Calculated properties

Within r²SCAN, Ir$_{i}$ migration in TiSi$_2$ in Cmcm, orthorhombic (axes a < c < b) (remark: not checked against measurements) is found to have a barrier to migration parallel to the (010) plane of 3.31 eV, an upper bound on the migration barrier for three-dimensional diffusion of 4.54 eV and a dissolution energy of Ir at the rate-limiting saddle point (reference: bulk iridium) of 3.88 eV.
Within HSE06 on r²SCAN geometries, an O atom (bonded to 3 In; 2.36 Å from the defect) at interstitial H (charge -1; as a hydroxyl; nearest metals In at 2.7 Å, In at 2.8 Å, Zn at 2.9 Å, In at 3.2 Å and In at 3.3 Å) in amorphous In-Ga-Zn oxide (In:Ga:Zn = 10:1:1) (remark: such values missed their lab check; a learned potential made the glass; it may ionize in a larger cell; metals trap two of the electrons, and in HSE06 such forms are almost never as stable as charge +1) is found to have a nuclear quadrupole coupling constant C_Q of ¹⁷O of 4.23 MHz.
A C atom (in C13H17HfO; bonded to H, 2 C and Hf; one of 8 alike) of reacted Hf(MeCp)2Me(OMe) (split into C13H17HfO (on O) and CH3 (on Ru)) on (0001) face of ruthenium with 25% of its hcp hollows filled by oxygen in a 2×2 superstructure (coverage 0.57 per nm²) was studied in r²SCAN ΔSCF on r²SCAN+rVV10 geometries (remark: not checked against measurements; other products may be lower; a charge-transfer final state, so the main line may lie higher), where its core-level C 1s binding-energy shift (relative to C bonded to H, 2 C and Hf in gaseous Hf(MeCp)2Me(OMe), a mean over 8 such atoms, after adding the adsorbate-free surface's work function) equals 0.01 eV and its final-state (screening) part of the C 1s shift (relative to C bonded to H, 2 C and Hf in gaseous Hf(MeCp)2Me(OMe), a mean over 8 such atoms, after adding the adsorbate-free surface's work function) equals -1.45 eV.
Within r²SCAN+rVV10, the reaction Si-O + CH3OH → Si-OCH3 + H-O of one molecule with one Si-O bond in OSG (SiCOH) with one methyl group per three Si atoms (modeled as Si$_{30}$C$_{10}$O$_{55}$H$_{30}$) (at one 1.63 Å bond picked for a low transition state, with the attacked Si bonded to 4 O, and the leaving O to 2 Si at an angle of 126° to the bond, at the transition state) (remark: the glass is a bond-switching model) is found to have an imaginary vibrational frequency with the remaining glass atoms frozen of 794 cm-1, a Si···O separation of the attacked centre and the leaving atom of 1.99 Å, a Si(attacked)–O(molecule) distance of 1.75 Å, an interatomic distance between the reacting molecule's O and the migrating H of 1.14 Å and a leaving O–transferred H separation of 1.28 Å.
N substituting for C close to the interface of SiO$_2$ with the polar 4H-SiC surfaces (3.9 Å into the 4H-SiC from interface 1, the Si face, (0001), of 4H-SiC against SiO2, at a site bonded to 4 Si) was studied in TASK (remark: one site in one model; a metastable level in HSE06; a charge may be bound only by the small cell; the same calculation in HSE06 missed its lab check), where its thermodynamic charge-state transition energy (0/-1) measured from the valence band top of 4H-SiC equals 2.61 eV.
Within DD-PBE0 on HSE06 geometries, a vanadium substitutional on Ti in rutile (TiO$_2$) (charge 0, spin 1/2, about C2v symmetry, nucleus: Ti with 6 O at 1.94 to 1.98 Å, 3.58 Å from the atom with the most spin, mean of 4 alike) (remark: not checked against measurements; its structure isn't quite that of the measured centre) is found to have a nuclear quadrupole coupling constant C$_Q$ of ⁴⁷Ti of -17.3 MHz.
Within DD-r²SCAN, the N–Y complex (N$_{O}$–Y$_{Hf}$) in HfSiO$_4$ in I4$_1$/amd, tetragonal (in its lowest form at each charge) (remark: the pair may not be bound; not checked against measurements) is found to have a lowest principal elastic dipole moment at charge -2 and E$_F$ = E$_v$ (positive sign: defect expands the lattice) of 18.3 eV, an intermediate principal value of the force dipole tensor (elastic dipole, positive for dilation of the crystal) in the -2 charge state, E$_F$ at the valence band top of 18.7 eV and a most positive principal value of the elastic dipole tensor for charge state -2, Fermi level pinned at the VBM (positive for an expansive defect) of 23.9 eV.
The reaction GeH3* + H* → GeH2* + H2(g) (elimination from an adsorbed fragment; the group's H leaves with the other site's H) at two bonded surface atoms (Ge-GeH3 and Ge-H) on Ge(110) surface with its remaining dangling bonds terminated by H (1.36 nm² cell) was studied in transition-state theory on r²SCAN+rVV10 (remark: not checked against measurements), where its lg(k/s⁻¹) at 300 °C equals -3.5, its lg(k/s⁻¹) at 400 °C equals -1.0 and its lg(k/s⁻¹) at 500 °C equals 0.8.
Within rev-vdW-DF2, an antiparallel bilayer of CdI2-type ZnI2 in AbC CbA stacking (sites lettered from the bottom, anions in capitals) (remark: not checked against measurements; sensitive to the choice of valence shells) is found to have a stacking energy with respect to AbC AcB of 71.90 meV per unit cell and an interlayer distance between facing atomic planes of 4.165 Å.
Within r²SCAN, an O atom (bonded to 4 In; 3.44 Å from the defect) at interstitial H (charge -1; as a hydroxyl; nearest metals In at 2.6 Å, In at 2.7 Å, In at 2.8 Å, In at 2.8 Å and In at 2.9 Å) in amorphous In2O3 (remark: such values missed their lab check; a learned potential made the glass; metals trap two of the electrons, and in HSE06 such forms are almost never as stable as charge +1; includes a lasting rearrangement of the glass) is found to have a nuclear quadrupole coupling constant C_Q of ¹⁷O of -3.44 MHz and an electric field gradient asymmetry parameter of 0.55.
the encounter complex of the gas-phase protolysis RuOF4 + (CH3)2NNH2 → RuO(CH3N(CH3)NH)F3 + HF (S = 0) was studied in ωB97X-D3(BJ), where its S − S(separated reactants) at 298 K and 1 bar equals -185.5 J/(mol K) and its Hirshfeld group charge Q of the atoms originating from the first reactant equals -0.33 e.
Within HSE06 on r²SCAN geometries, a metal with a share of the trapped electrons at an O vacancy holding one H (charge -1; with two electrons trapped on metals) in amorphous In-Ga oxide (In:Ga = 1:2) (remark: such values missed their lab check; a learned potential made the glass; some sites aren't minima in HSE06; some sites include a lasting rearrangement of the glass; most sites are probably less stable than at charge +1) is found to have a gallium-71 quadrupolar coupling magnitude C_Q averaged across 17 sites where the atom is gallium of 23.8 MHz, a min abs(C_Q) of ⁷¹Ga for 17 sites with Ga as that atom of 12.5 MHz, an upper end of the range of unsigned ⁷¹Ga quadrupole couplings C_Q at 17 such gallium sites of 44.8 MHz and a site-to-site variation (1σ) in the magnitude of the ⁷¹Ga nuclear quadrupole coupling constant C_Q among 17 gallium sites of 9.8 MHz.
Within r²SCAN+rVV10, the reaction Cl(g) → Cl(surface) on Cl/Si$_{0.5}$Ge$_{0.5}$(100)-p(2×2) (buckled dimers) at 8.2 Cl nm⁻², from the clean surface (1.23 nm² cell) (remark: this method missed its lab check on metals; a rebuilt layer, which a real surface needn't reach; one random arrangement of the alloy) is found to have a ΔE$_r$ averaged over coverage from 0 to this value of -3.64 eV.
Within HSE06 ΔSCF on r²SCAN geometries, the Al–Ti complex (Al$_{Hf}$–Ti$_{Hf}$) in HfZrO$_4$ in Pc, monoclinic (polar orthorhombic phase, Hf and Zr in alternate (001) planes, charge -1, atom: Al with 6 O at 1.89 to 2.15 Å, part of the defect) (remark: such values missed their lab check, which had only other elements) is found to have an Al 2p BE shift referenced to the aluminum-on-hafnium defect with charge -1 of -0.13 eV.
The reaction O-W(NtBu)2(NMe2)* + H2O → O-W(NtBu)(NHtBu)(NMe2)(OH)* (addition across a double bond; following O-H* + W(NtBu)2(NMe2)2 → O-W(NtBu)2(NMe2)* + HNMe2; the grafted W is bonded to one O of the surface) on (101) surface of α-cristobalite SiO$_2$ with 4.9 Q³ silanols per nm² (1.63 nm² cell) was studied in RPBE//r²SCAN+rVV10 (remark: not checked against measurements), where its E$_{ads}$ before reaction (negative = bound) equals -0.31 eV, its energy of reaction from isolated reactants to product equals -0.18 eV and its reaction energy from the separated reactants to the product, at the best site found equals -0.10 eV.
An H atom (of a hydroxyl; nearest O at 0.984 and 1.82 Å; its O has In at 2.19 Å (which has 5 O), In at 2.22 Å (6 O), In at 2.44 Å (6 O)) at interstitial H (charge -1; as a hydroxyl; nearest metals In at 2.5 Å, In at 2.6 Å, In at 2.6 Å, In at 2.8 Å and In at 2.9 Å) in amorphous indium zinc oxide with an atomic In:Zn ratio of 5:1 was studied in r²SCAN (remark: such values missed their lab check, which had only other elements; a learned potential made the glass; it may ionize in a larger cell; metals trap two of the electrons, and in HSE06 such forms are almost never as stable as charge +1), where its ²H quadrupole coupling C_Q (eQV_zz/h) equals 0.239 MHz and its electric field gradient asymmetry parameter equals 0.07.
interstitial Rh in amorphous Nb$_2$O$_5$ (charge +3, Fermi level at mid-gap, mean over cells' lowest sites) was studied in PBEsol on r²SCAN geometries (remark: not checked against measurements; a learned potential made the glass), where its solution energy relative to bulk Rh equals -0.10 eV and its solution energy referenced to the isolated Rh atom equals -6.77 eV.
Within HSE, the Cl–Ga complex (Cl$_{O}$–Ga$_{Al}$) in α-Al$_2$O$_3$ (in its lowest form at each charge) (remark: not checked against measurements) is found to have a trap level E$_t$ − E$_v$ (+1/-1) of 6.65 eV, a pressure dependence of the (+1/-1) level above E$_V$, d(E$_T$ − E$_V$)/dP of 33 meV/GPa and a pressure coefficient of the depth of the (+1/-1) charge transition level below the conduction band edge of 18 meV/GPa.
a free-standing (111) film of 5 cation layers cut from cubic (fluorite, Fm-3m) CeO2 (with 3 HF taken up on each face per 51 Å² cell) was studied in r²SCAN+rVV10 (remark: not checked against measurements), where its average cation Bader charge in cation layer 1 from the surface (averaged over both surfaces) equals 2.43 e, its average cation Bader charge in cation layer 2 from the surface (averaged over both surfaces) equals 2.39 e and its average cation Bader charge in cation layer 3 from the surface (averaged over both surfaces) equals 2.39 e.
one Sc atom on free-standing monolayer 1H-WS2 with two neighbouring S vacancies in the upper face was studied in rev-vdW-DF2 on r²SCAN+rVV10 geometries (remark: not checked against measurements), where its permeation barrier through the sheet from the upper side, relative to the adsorption site where the atom lands equals 5.06 eV and its activation energy for passing through the sheet from below, starting from the landing site equals 3.06 eV.
An O atom (bonded to 1 In and 2 Ga; to 1 In and 1 Ga without the defect; 3.83 Å from the defect) at interstitial H (charge -1; as a hydroxyl; nearest metals Ga at 2.6 Å, In at 2.7 Å, Ga at 2.8 Å, Ga at 2.9 Å and Ga at 3.2 Å) in amorphous indium gallium oxide with an atomic In:Ga ratio of 1:5 was studied in r²SCAN (remark: such values missed their lab check; a learned potential made the glass; metals trap two of the electrons, and in HSE06 such forms are almost never as stable as charge +1; includes a lasting rearrangement of the glass), where its nuclear quadrupole coupling constant C_Q of ¹⁷O equals 5.86 MHz and its electric field gradient asymmetry parameter equals 0.56.
A P substitutional on Zn (P$_{Zn}$) in ZnSe (charge +1, no free-carrier scattering, 1e20 defects/cm³) was studied in PBEsol (partly with r²SCAN force constants) + T-matrix and Boltzmann transport (remark: the same calculation in r2SCAN missed its lab check on dopants that give free carriers; the defect's scattering is probably a little low; from a small supercell, whose images affect the defect strongly), where its κ$_{lat}$ at 300 K with boundary scattering (L = 20 nm) equals 2.88 W/m-K, its κ$_{lat}$ at 300 K with boundary scattering (L = 100 nm) equals 4.68 W/m-K and its κ$_{lat}$ at 300 K with boundary scattering (L = 1000 nm) equals 6.61 W/m-K.
Within r²SCAN-D4/SMD//B3LYP-D4, the aqueous oxidation of the Si-Si bond of SiH(SiH3)F-SiH3 (a cluster model of silicon) by peracetic acid with HF (3 further explicit waters, etchant at 1 mol/L, its parts already together, multistep oxidation) (remark: this method missed its lab check) is found to have a Gibbs free energy of activation ΔG‡ at 25 °C for the greatest climb from the reactants or any previously reached minimum of 36.8 kJ mol⁻¹ and a log10(k$_{Eyring}$/s⁻¹) per bond at 25 °C with 1 mol/L pre-associated etchant of 6.3.
Within DD-PBE0 on r²SCAN geometries, an extra Y atom in amorphous SiOₓ with x = 1.5 (Fermi level at mid-gap) (remark: not checked against measurements; the glass is a bond-switching model) is found to have a q of the most stable charge state of 1 e.
monolayer GaSe on a polar monolayer of α-In2Se3-type In2Te3 (2×2 on √3×√3 cells, rotated by 30°, the polar layer strained to fit, the polar layer's dipole towards GaSe, which lies on its fourfold side) was studied in optB86b-vdW (remark: not checked against measurements; sensitive to the choice of valence shells), where its interlayer adhesion energy equals 15.03 meV Å⁻² and its interlayer distance between facing atomic planes equals 3.560 Å.
The B–Cl complex (B$_{Si}$–Cl$_{C}$) in 4H-SiC (in its lowest form at each charge) was studied in DD-r²SCAN (remark: not checked against measurements), where its trace of the relaxation volume tensor for q = +1, E$_F$ at the VBM equals 4.4 Å^3, its relaxation volume of the defect with charge +1, electron chemical potential at the CBM equals 4.9 Å^3, its biaxial strain coefficient of the formation energy ((001) plane, tensile strain positive) in charge state +1, Fermi energy at the valence-band maximum equals -187 meV/%, its minimum ∂E$_{form}$/∂ε over orientations, uniaxial tension along [100] with lateral relaxation, charge state +1, Fermi level at E$_v$ equals -102 meV/% and its strain coefficient of the formation energy (tension positive) for uniaxial loading along [100] with free lateral relaxation, most positive over orientations, charge +1, Fermi level at E$_V$ equals -40 meV/%.
a shorted capacitor of polar (Pca21) Hf0.5Zr0.5O2 (111) between Pt(111) electrodes (6 cation planes thick, ordered alloy, fcc Pt strained to fit the film, abrupt single-domain model, polarization counted from cubic fluorite, with 1 O removed for each outermost cation at its top interface, polarized toward the top interface) was studied in PBEsol on r²SCAN+rVV10 geometries (remark: not checked against measurements; an electrode reconstructed; the film became polar in the plane at an interface; an electrode reconstructed in the reference capacitor), where its n-type Schottky barrier shift at the top interface with respect to the stoichiometric case equals -1.07 eV.
A free-standing (0001) slab, 1.3 nm thick, of TaN in P$\bar{6}$m2, hexagonal (9 atomic layers, both faces Ta-terminated, with 6.7 H atoms/nm² adsorbed in an ordered layer on the top face) was studied in PBEsol on rescaled r²SCAN geometries (remark: not checked against measurements), where its adsorption energy per H atom relative to ½ H$_2$ (negative = bound, no ZPE) equals -1.45 eV.
Within r²SCAN, an ordered substitutional alloy with S occupying 1/8 of the N sites in TiN in Fm$\bar{3}$m, cubic (neutral Ti8N7S cell of symmetry Fm-3m, in tension along [100], other stresses relaxed) is found to have a strain energy at 1% tensile strain of 1.6 meV per atom, a strain energy at 2.5% tensile strain of 9.4 meV per atom, a strain energy at 5% tensile strain of 34.1 meV per atom, a strain energy at 7.5% tensile strain of 69.6 meV per atom, a strain energy at 10% tensile strain of 111.7 meV per atom and a strain energy at 12.5% tensile strain of 156.2 meV per atom.
Within harmonic transition-state theory on RPBE//rev-vdW-DF2, SiH$_2$Cl$_2$* → SiH$_2$Cl* + Cl* over Si-terminated NiSi$_2$(111) in the presence of 1.7 PF$_3$ per nm² (1.15 nm² cell) (remark: an adsorbed state may be short-lived; only an estimate, as no saddle converged; the reactant is unbound in this method, so this means little) is found to have a log₁₀ of the forward rate constant k$_f$ (s⁻¹) at 200 °C of 4.7, a log₁₀ of the forward rate constant k$_f$ (s⁻¹) at 300 °C of 6.0 and a log₁₀ of the forward rate constant k$_f$ (s⁻¹) at 400 °C of 6.9.
Within binary-encounter-Bethe (BEB) theory on G0W0 levels//ωB97X-D3(BJ), gaseous BCl2(NEt2) (name: dichloro(diethylamino)borane) (remark: not checked against measurements) is found to have an electron-impact TICS at 10 eV of 0.0399 Å², an electron-impact TICS at 12 eV of 0.416 Å², an electron-impact TICS at 15 eV of 2.54 Å², an electron-impact TICS at 20 eV of 7.64 Å², an electron-impact TICS at 30 eV of 15.0 Å² and an electron-impact TICS at 50 eV of 21.0 Å².
polar orthorhombic (Pca21) HfO2 with Sr on 3.12% of the cation sites and W on 3.12% of the cation sites (stress-free, one quasi-random Hf30SrWO64 cell, uniform polarization reversal through the tetragonal structure) was studied in r²SCAN+rVV10 (remark: the tetragonal structure is distorted), where its transition-state cell volume normalised by the number of cation sites equals 33.63 Å^3 and its calculated band gap E$_g$ (at the transition state) equals 3.30 eV.